First-principles data

Compound	Symmetry	Case	Theory	Strain component in the direction normal to (0001) [%]
TiMo₃S₆Te₂	P3m1, no. 156	-1.6% biaxial strain parallel to (0001)	r2SCAN+D3(BJ)	0.696
UBi2O6	P-3m1	+2% biaxial strain in the (0001) plane	DFT (r2SCAN)	-2.013
MgLa₂CrO₆	R3̄, no. 148	+1.6% biaxial strain parallel to (0001)	DFT (r2SCAN)	-1.036
CuInSe₂	R3̄m, no. 166	-1.5% biaxial strain parallel to (0001)	DFT (r2SCAN)	1.301
Cd2Al2Se3Te2	P-3m1	+3% biaxial strain in the (0001) plane	HSE06+D3	-1.834
GdH₃	P6₃/mmc, no. 194	-2% biaxial strain parallel to (0001)	DFT (PBEsol)	0.450
AuAgPd2In2	P3m1	+2% biaxial strain in the (0001) plane	DFT (r2SCAN)	-1.421
TiPt₂S₃Se₃	P3m1, no. 156	+1.6% biaxial strain parallel to (0001)	HSE06+D3	-2.223
MoSi₄C₅	R3m, no. 160	+1% biaxial strain parallel to (0001)	DFT (r2SCAN)	-0.258
InAl₅P₃Sb₃	P3m1, no. 156	-0.8% biaxial strain parallel to (0001)	DFT (r2SCAN)	0.395
AlB2-type CrB₂	P6/mmm, no. 191	-1% biaxial strain parallel to (0001)	DFT (PBEsol)	1.449
SnSeO	P3₁, no. 144	-0.5% biaxial strain parallel to (0001)	DFT (r2SCAN)	0.336
TiZrTaSe₆	P3m1, no. 156	-1.5% biaxial strain parallel to (0001)	r2SCAN+rVV10	0.827
MgHg₃S₂Se₂	R3m, no. 160	-1% biaxial strain parallel to (0001)	DFT (r2SCAN)	0.930
In₃Ga₄Sb₄As₃	R3m, no. 160	+2.4% biaxial strain parallel to (0001)	DFT (r2SCAN)	-1.170
Sr₆Pt₂Au	P3̄1m, no. 162	+1.2% biaxial strain parallel to (0001)	DFT (r2SCAN)	-1.076